First-principles data

Ba<sub>4</sub>OBr<sub>6</sub> (P6<sub>3</sub>mc, No. 186), -2.25% uniaxial strain along [0001], other dimensions held | PBE | E<sub>strained</sub> − E<sub>unstrained</sub>: 2.096 meV per atom | uniaxial stress (tension positive): -0.824 GPa
rutile SnO2 (P42/mnm), -1% biaxial strain in the (110) plane | r²SCAN | E<sub>strained</sub> − E<sub>unstrained</sub>: 4.274 meV per atom | average of the two in-plane principal stresses (tension taken as positive): -5.789 GPa
SiC<sub>4</sub> (R3m, No. 160), +1% biaxial strain in the (0001) plane | MACE-MPA-0 (machine-learned potential) | E<sub>strained</sub> − E<sub>unstrained</sub>: 3.277 meV per atom | average of the two in-plane principal stresses (tension taken as positive): 6.847 GPa
LaY<sub>3</sub>N<sub>4</sub> (Cmmm, No. 65), -2% biaxial strain in the (001) plane | PBEsol | E<sub>strained</sub> − E<sub>unstrained</sub>: 13.43 meV per atom | average of the two in-plane principal stresses (tension taken as positive): -7.125 GPa